{"formula": "Pd4Ag2ZnCd", "sg": "P4/mmm", "xc": "r2SCAN", "C33 [GPa]": 146.5, "C44 [GPa]": 74.26, "polycrystalline Poisson's ratio ν (Hill average)": 0.385, "longitudinal wave velocity of the polycrystalline aggregate [km/s]": 4.121, "transverse sound velocity vt of the polycrystalline aggregate [km/s]": 1.780, "Debye temperature from elastic wave velocities [K]": 238.7}
{"formula": "Ti4MnPd3", "sg": "P4/mmm", "xc": "HSE06", "C33 [GPa]": 220.6, "C44 [GPa]": 52.35, "polycrystalline Poisson's ratio ν (Hill average)": 0.391, "longitudinal wave velocity of the polycrystalline aggregate [km/s]": 5.312, "transverse sound velocity vt of the polycrystalline aggregate [km/s]": 2.246, "Debye temperature from elastic wave velocities [K]": 307.6}
{"formula": "MnRh2Al4", "sg": "P4/mmm", "case": "using the MnRh2Cd4 cell parameters", "xc": "r2SCAN", "C33 [GPa]": 61.24, "C44 [GPa]": 51.87, "maximum site-projected spin moment [Bohr magnetons]": 4.055, "polycrystalline Poisson's ratio ν (Hill average)": 0.174, "longitudinal wave velocity of the polycrystalline aggregate [km/s]": 4.399, "transverse sound velocity vt of the polycrystalline aggregate [km/s]": 2.764}
{"formula": "Zr6CSb", "sg": "R-3", "xc": "HISS", "C33 [GPa]": 221.6, "C44 [GPa]": 64.95, "polycrystalline Poisson's ratio ν (Hill average)": 0.270, "longitudinal wave velocity of the polycrystalline aggregate [km/s]": 5.589, "transverse sound velocity vt of the polycrystalline aggregate [km/s]": 3.138, "Debye temperature from elastic wave velocities [K]": 377.8}
{"formula": "Ti2Ge", "sg": "I4/mcm", "xc": "PBEsol", "C33 [GPa]": 275.4, "C44 [GPa]": 121.8, "polycrystalline Poisson's ratio ν (Hill average)": 0.216, "longitudinal wave velocity of the polycrystalline aggregate [km/s]": 6.763, "transverse sound velocity vt of the polycrystalline aggregate [km/s]": 4.070, "Debye temperature from elastic wave velocities [K]": 534.2}
{"formula": "Mg3Al2S6", "sg": "R3", "case": "using the Mg3Al2Se6 cell parameters", "xc": "HSE06", "C33 [GPa]": 61.73, "C44 [GPa]": 19.52, "polycrystalline Poisson's ratio ν (Hill average)": 0.189, "longitudinal wave velocity of the polycrystalline aggregate [km/s]": 5.593, "transverse sound velocity vt of the polycrystalline aggregate [km/s]": 3.465, "Debye temperature from elastic wave velocities [K]": 381.6}
{"formula": "CuNb2Sb3", "sg": "P-4m2", "xc": "PBEsol", "C33 [GPa]": 246.1, "C44 [GPa]": 86.42, "polycrystalline Poisson's ratio ν (Hill average)": 0.247, "longitudinal wave velocity of the polycrystalline aggregate [km/s]": 5.274, "transverse sound velocity vt of the polycrystalline aggregate [km/s]": 3.057, "Debye temperature from elastic wave velocities [K]": 376.5}
{"formula": "LiYbMn2P2", "sg": "P-3m1", "xc": "r2SCAN", "remark": "not the ground state; doubtful", "C33 [GPa]": 205.9, "C44 [GPa]": 85.00, "polycrystalline Poisson's ratio ν (Hill average)": 0.224, "longitudinal wave velocity of the polycrystalline aggregate [km/s]": 5.723, "transverse sound velocity vt of the polycrystalline aggregate [km/s]": 3.413, "Debye temperature from elastic wave velocities [K]": 470.1}